compound; symmetry; case; method; remark; result
A-type La2O3; -; Zr-Sr pair (Zr_La–Sr_La); PBE0; the host may rearrange around Sr_La–Zr_La(+1); ε(+/0) − E_v 1.13 eV
Ga7BN8; Cm; substitutional Si on the Ga site, Wyckoff position 2a (0.52, 0, 0.0); r2SCAN with HSE06 band edges; -; "ε(+/0) − E_v 3.37 eV; E_c − ε(+/0) 0.03 eV"
CuAgZn2 (100) surface; P4/mmm; outermost layer a half layer of Zn, subsurface CuAg; r2SCAN; -; average surface stress (f_xx + f_yy)/2 (positive in tension) 1.9 N/m
Ti2SnO6; P-31m; O monovacancy, growth conditions giving the lowest defect formation energy; r2SCAN with HSE06 band edges; further charges may be stable; "formation energy (charge +2, Fermi level at VBM) -3.82 eV; formation energy (charge +1, Fermi level at VBM) -0.99 eV; formation energy (charge 0, Fermi level at VBM) 1.56 eV"
OsSbSe; P21/c; Os monovacancy, growth conditions giving the lowest defect formation energy; r2SCAN with HSE06 band edges; further charges may be stable; "formation energy (charge 0, Fermi level at VBM) 2.16 eV; formation energy (charge -1, Fermi level at VBM) 3.04 eV; formation energy (charge -2, Fermi level at VBM) 4.03 eV; formation energy (charge -3, Fermi level at VBM) 5.45 eV"
Y0.5La0.5OF; P4/nmm; random substitutional alloy; r2SCAN; -; "alloy mixing energy E_mix 21.9 meV atom⁻¹; interaction parameter Ω 0.262 eV per shared site; density ρ 5.58 g cm⁻³; unit-cell volume increase over the Vegard value 0.4 %"
CaLaAgTe3; P21/m; antisite Ag on the Ca sublattice, growth conditions giving the lowest defect formation energy; r2SCAN+rVV10 with HSE06 band edges; further charges may be stable; "formation energy (charge 0, Fermi level at VBM) 1.14 eV; formation energy (charge -1, Fermi level at VBM) 1.24 eV"
Sr2AuAl; R3m; -; r2SCAN+rVV10; -; volume 35.1 Å3/atom
D022 TiAl3; I4/mmm; dilute-limit Pt incorporation; r2SCAN; "it replaces Ti; with a chemical potential of -1.72 eV for the replaced atom"; solution energy E_sol (elemental solute reference) -1.61 eV
bixbyite In2O3; -; oxygen divacancy (V_O–V_O); HSE06; -; "E_bind for Fermi level at the host's own trapped hole's level (energy released on pairing) -1.18 eV; E_bind for E_F at midgap (energy released on pairing) -1.18 eV; E_bind for E_F at the CBM (energy released on pairing) 0.81 eV; E_bind for neutral defects (energy released on pairing) 0.81 eV"
Li2TcBr6; R-3; -; HSE06; -; computed monolayer energy gap 2.93 eV
Cr2GaN MAX phase; -; -; r2SCAN; -; "NN Cr–N separation 2.03 Å; NN Cr–Ga separation 2.66 Å"